Formula & System & Method & Remark & Result \\
\hline
low-density a-InGaZnO4 (ρ = 5.53 g/cm³) & In atom (bonded to 5 O at 2.05 to 2.22 Å) (the lower in coupling of 2 such), melt-quench model no. 1, without defects & DFT (r2SCAN) & such values missed their lab check, which had only other elements; a learned potential made the glass & quadrupole coupling C_Q of ¹¹⁵In -203 MHz; field-gradient asymmetry η 0.76 \\
gas-phase ion-pair formation e⁻ + iPrNH2 → (CH3)2CNH2⁺ + H⁻ + e⁻ & parent molecule: isopropylamine & PBE0-D3(BJ)//ωB97X-D3(BJ) & not checked against measurements & thermochemical threshold energy at 0 K 8.35 eV \\
polar o-phase HfO2 with Ce on 6.25% of cation sites, the dopants occupying neighbouring cation planes one after another, perpendicular to the Pca2_1 c axis & mechanically free Hf30Ce2O64 cell, single-domain switching, spacer layers turning polar and polar layers nonpolar & r²SCAN+rVV10 & not checked against measurements & energy of the reversed state relative to the start, with the dopants left in place -1.0 meV per formula unit; spontaneous polarization (half the charge switched along c) 51.6 μC/cm² \\
monoclinic (P21/c) Hf0.5Zr0.5O2 with N on 1.56% of the anion sites and F on 1.56% of the anion sites & stress-free, one quasi-random Hf16Zr16O62NF cell & r²SCAN+rVV10 & - & mean Bader charge of Hf 2.72 e; mean Bader charge of Zr 2.68 e; mean Bader charge of O -1.35 e; mean Bader charge of N -1.71 e; mean Bader charge of F -0.81 e \\